Simulation summary

Al2CuTa (No. 123) | r²SCAN | computed band gap with spin-orbit coupling 0.00 eV
K4Mn3SnCl12 (Im-3m) | r²SCAN+U+rVV10 | computed band gap with spin-orbit coupling 2.93 eV